RuCoPbO6 (P312), at 6 GPa | DFT (PBEsol) (remark: doubtful; without LO-TO splitting) | top zone-centre optical mode 668 cm-1
SrRhSn (P4/nmm) | HSE06 hybrid DFT (remark: without LO-TO splitting) | top zone-centre optical mode 195 cm-1
RuPSe (P2_1/c), (001)-plane biaxial strain: +1.5% | DFT (PBEsol) (remark: without LO-TO splitting) | top zone-centre optical mode 374 cm-1
Rb2CdO2 (Ibam) | DFT-LDA (remark: without LO-TO splitting) | top zone-centre optical mode 431 cm-1
Hf2WPd (P4/mmm), uniaxial strain ∥ [110]: +1.5% | r2SCAN meta-GGA (remark: without LO-TO splitting) | top zone-centre optical mode 168 cm-1
Ag3PS4 (silver tetrathiophosphate) (Pmn2_1), biaxially strained by +1.5% in the (001) plane, cell otherwise fixed | CHGNet 0.3.0 (machine-learned potential) (remark: without LO-TO splitting) | top zone-centre optical mode 380 cm-1
Hf2Ti2O (P4/mmm), uniaxial strain ∥ [110]: +2% | HSEsol (remark: without LO-TO splitting) | top zone-centre optical mode 509 cm-1
FrTl2NbS4 (I-42m) | PET-MAD-S 1.6+D3(BJ) (machine-learned potential) (remark: without LO-TO splitting) | top zone-centre optical mode 419 cm-1
CaTlSCl (R3m) | optPBE-vdW (remark: without LO-TO splitting) | top zone-centre optical mode 252 cm-1
HfTa3C4 (Cmmm) | HSE06 hybrid DFT (remark: without LO-TO splitting) | top zone-centre optical mode 732 cm-1
Na2CuAs (Cmcm), +2% uniaxial strain along [001], other dimensions held | r2SCAN meta-GGA (remark: without LO-TO splitting) | top zone-centre optical mode 290 cm-1
Li2Ga (Cmcm), +2% axial strain along [010] at fixed cross-section | DFT (PBEsol) (remark: without LO-TO splitting) | top zone-centre optical mode 412 cm-1
Zr2MoAu (Fm-3m), (001)-plane biaxial strain: +2% | EAM (force field) (remark: without LO-TO splitting) | top zone-centre optical mode 186 cm-1
ordered MgS0.2Se0.8 (R3m) | r2SCAN meta-GGA (remark: without LO-TO splitting) | top zone-centre optical mode 377 cm-1
L10 VIr (P4/mmm) | HISS+SOC (remark: without LO-TO splitting) | top zone-centre optical mode 261 cm-1
BaPt2B2C (I4/mmm) | DFT (PBEsol) (remark: without LO-TO splitting) | top zone-centre optical mode 1254 cm-1
Ni2In (Fd-3m) | SevenNet-l3i5 (machine-learned potential) (remark: without LO-TO splitting) | top zone-centre optical mode 314 cm-1
In2MnZnF6 (Fm-3m), (110)-plane biaxial strain: +1% | HSE06 hybrid DFT (remark: without LO-TO splitting) | top zone-centre optical mode 457 cm-1
In3Al2AsSb4 (R3m), (10-10)-plane biaxial strain: +1% | SevenNet-0 (machine-learned potential) (remark: without LO-TO splitting) | top zone-centre optical mode 295 cm-1
Cs2HfI6 (Fm-3m) | PET-OMat-S (machine-learned potential) (remark: without LO-TO splitting) | top zone-centre optical mode 143 cm-1
IrPt3Si8 (Pm-3m) | DFT-LDA (remark: without LO-TO splitting) | top zone-centre optical mode 429 cm-1
CdGa2GeO6 (P-3m1) | r2SCAN+D3(BJ) (remark: without LO-TO splitting) | top zone-centre optical mode 821 cm-1
Ca4Sc6O13 (I-43m) | DFT (PBEsol) (remark: without LO-TO splitting) | top zone-centre optical mode 683 cm-1
Sc2In2GaN5 (C2/m) | DFT (PBEsol) (remark: without LO-TO splitting) | top zone-centre optical mode 599 cm-1
YRh2B2 (Fddd) | DFT (PBEsol) (remark: without LO-TO splitting) | top zone-centre optical mode 816 cm-1
SrAg5 (P6/mmm), fixed SrMg5 cell | r2SCAN meta-GGA (remark: without LO-TO splitting) | top zone-centre optical mode 78 cm-1
Cd2HgZnS4 (P3m1) | DFT (PBEsol) (remark: without LO-TO splitting) | top zone-centre optical mode 322 cm-1
AlGaV2O8 (C2/m) | r2SCAN meta-GGA (remark: without LO-TO splitting) | top zone-centre optical mode 978 cm-1
CsPb2F5 (I4/mmm), uniaxial strain ∥ [100]: -1.6% | DFT (PBEsol) (remark: without LO-TO splitting) | top zone-centre optical mode 306 cm-1
Ba3Sr3S2Se4 (C2) | r2SCAN meta-GGA (remark: without LO-TO splitting) | top zone-centre optical mode 200 cm-1
Rh2CuAl3 (Cmmm) | HSE06 hybrid DFT (remark: without LO-TO splitting) | top zone-centre optical mode 347 cm-1
ilmenite-type sodium niobium oxide (R-3) | DFT (PBEsol) (remark: without LO-TO splitting) | top zone-centre optical mode 778 cm-1